In<sub>2</sub>Sb<sub>4</sub>TeSe<sub>7</sub> [Pm] was studied in PET-MAD-S 1.6 (machine-learned potential) (remark: doubtful: it includes the strain energy of another functional's geometry), where its formation energy equals -0.33 eV per atom. Within DFT (PBEsol), Hf5RuRh4 [P4/mmm] is found to have a volume of 16.8 Å³ per atom.